First-principles data

compound, symmetry, case, theory, result
SrGe2, P-3m1, -, DFT-r2SCAN, average vacancy-set energy 0.92 eV
Zr3CP, Cmcm, -, DFT-r2SCAN, shear modulus G 104 GPa; E-modulus 259 GPa
Ba3SnO4, P21/c, -, DFT-HSE06, theoretical minimum direct band gap 3.55 eV; theoretical band gap including spin-orbit coupling 3.44 eV
Li3PaS4, P2/c, -, DFT-r2SCAN, magnetic moment 0.00 Bohr magnetons per atom
BaCuScTe3, Cmcm, -, DFT-r2SCAN, mass density 5.88 g/cm^3; formation energy ΔEcp relative to the most competing phases -23 meV/atom; crystal binding energy relative to isolated atoms 4.16 eV per atom
Sc3SbTe3, I4132, interstitial Zn, r²SCAN+rVV10, Zn–host binding energy for a single guest atom -0.80 eV; voltage for inserting one zinc atom -0.40 V; relaxation volume of one Zn interstitial 12.7 Å^3; change in total magnetic moment of the cell on adding one Zn atom 0.00 Bohr magnetons
Zr2CuSb3, P-4m2, (001) facet, RPBE, DFT-RPBE adsorption energy E_ads of N 0.22 eV
RbPd4Se2, Cmmm, -, DFT-r2SCAN, theoretical energy gap 0.00 eV